Calculated properties

| Formula | Symmetry | Method | V/N [Å³/atom] |
|---|---|---|---|
| TaAsO4 | Pna21 | r²SCAN | 13 |